Simulation summary

1. fluorite-type magnesium fluoride [Fm-3m, No. 225]: DFT (PBEsol) B0 114 GPa; vs expt.: MgF2 (P42/mnm): bulk modulus 99.1 GPa
2. Ni3AuSn3 [Cm]: optPBE-vdW calculated electronic band gap 0.00 eV